Calculated properties

| formula | space group | system | theory | remark | result |
|---|---|---|---|---|---|
| NSc<sub>2</sub>SnTi | P4/mmm | P at the N position, 1 in every 6 substituted | DFT (PBEsol) | - | substitutional energy 2.51 eV |
| Mg<sub>2</sub>Ni<sub>2</sub>Sc<sub>3</sub> | Cmmm | - | DFT (r2SCAN) | - | density of states N(E) averaged over approximately E<sub>F</sub> ± 0.2 eV 0.671 states/eV per atom; spin polarization around the Fermi energy 5.96 %; maximum spin magnetic moment on a single atom 0.343 μB |
| Al<sub>2</sub>Co<sub>2</sub>Mo<sub>3</sub>Pt | Pm | neutral Al-on-Mo antisite defect (site 3 of 3), 32 atoms per supercell | DFT (r2SCAN) | doubtful: the cells may be in different spin or electronic states, so their differences needn't come from the stated change | density of states N(E) averaged over approximately E<sub>F</sub> ± 0.4 eV 0.684 states/eV per atom; total spin moment m<sub>s</sub> of the cell 15.72 μB |
| HfMoN<sub>2</sub> | P-6m2 | - | PET-OMAD-S (machine-learned potential) | without LO-TO splitting | highest phonon wavenumber at q = 0 (without LO–TO splitting) 556 1/cm |
| CS<sub>5</sub>Y<sub>5</sub>(1 0 0) surface | C2/m | 11.5 Å thick film | DFT (PBEsol) | - | density of states N(E) averaged over approximately E<sub>F</sub> ± 0.2 eV 0.201 states/eV per atom |
| PSnTe<sub>2</sub>Y<sub>4</sub> | P2/m | neutral P vacancy, 32 atoms per supercell | DFT (LDA) | - | density of states N(E) averaged over approximately E<sub>F</sub> ± 0.4 eV 0.368 states/eV per atom |
| Ge<sub>2</sub>Li<sub>9</sub>Si | Immm | - | MACE-MPA-0 (machine-learned potential) | - | B<sub>0</sub> 29 GPa |
| Sr2CoTaO6 | Fm-3m | Ir substituting for Co, 1 in 4 | DFT (r2SCAN) | - | length of lattice vector a 7.928 Å; average of the 6 shortest interatomic distances from the doping site 1.997 Å; change in cell volume per atom 6.414 % |
| GeRh<sub>2</sub>SiSr<sub>2</sub> | P4mm | neutral Rh vacancy, 24 atoms per supercell | DFT (r2SCAN) | - | density of states N(E) averaged over approximately E<sub>F</sub> ± 0.4 eV 0.560 states/eV per atom |
| FeO<sub>6</sub>RuSr | P312 | - | r²SCAN+rVV10 | - | maximum spin magnetic moment on a single atom 2.487 μB |
| Pd<sub>3</sub>V | - | slab cut parallel to the (111) plane, thickness of about 11 Å, with substitution of the outermost Pd by Zn | DFT (PBEsol) | - | WF 4.58 eV |
| Cu<sub>2</sub>Nb | - | slab cut parallel to the (110) plane, ~10 Å thick ({100} of the parent cubic lattice) | DFT (PBEsol) | - | density of states N(E) averaged over approximately E<sub>F</sub> ± 0.2 eV 0.735 states/eV per atom |
| Sr2Pt2GaAl | Ibam | - | DFT (PBEsol) | without LO-TO splitting | highest phonon wavenumber at q = 0 (without LO–TO splitting) 305 1/cm |
| ordered Pt<sub>3</sub>Si<sub>0.75</sub>Ge<sub>0.25</sub> | Cm | - | DFT (r2SCAN) | - | formation enthalpy -0.47 eV per atom |
| Ag<sub>3</sub>PtZn<sub>4</sub> | P4/mmm | - | DFT (PBEsol) | - | formation enthalpy -0.19 eV per atom |
| Y3CuAl3Ge2 | P-62m | (10-10) surface, 18.1 Å film | DFT (PBEsol) | - | density of states N(E) averaged over approximately E<sub>F</sub> ± 0.2 eV 0.432 states/eV per atom |
| Hg<sub>3</sub>S<sub>2</sub>SeTeZn | Imm2 | - | DFT (PBEsol) | - | V/N 26.8 Å³/atom |
| In<sub>2</sub>Pt | Fm-3m | Cd at the Pt position, 25% Cd substitution | hybrid DFT (HSE06) | - | density of states N(E) averaged over approximately E<sub>F</sub> ± 0.4 eV 0.297 states/eV per atom |
| F<sub>18</sub>Ge<sub>2</sub>SnSr<sub>3</sub> | R32 | - | SevenNet-l3i5+D3(BJ) (machine-learned potential) | - | B<sub>0</sub> 37 GPa |
| Ba<sub>2</sub>Bi<sub>2</sub>Zn(1 0 0) surface | Cmc2<sub>1</sub> | 7.3 Å thick film | DFT (PBEsol) | - | surface formation energy 0.59 J m⁻² |
| CoGa<sub>6</sub>Ni<sub>2</sub>(10-10) surface | P-3m1 | 3.5 Å thick film | DFT (r2SCAN) | - | WF 4.21 eV |
| Sc<sub>5</sub>Sn<sub>3</sub> | P6<sub>3</sub>/mcm | Ge at the Sn position, 1 in every 12 substituted | r²SCAN+SOC | doubtful: it includes the strain energy of another functional's geometry | substitutional energy -0.27 eV |
| Hf2RuRh | Fm-3m | (110) surface, 6.8 Å film | hybrid DFT (HSE06) | - | computed energy band gap 0.00 eV |
| CdPb<sub>3</sub>S<sub>2</sub>Se<sub>2</sub>(11-20) surface | R-3m | 8.3 Å thick film | HISS+SOC | - | E<sub>vac</sub> − E<sub>CBM</sub> 3.49 eV |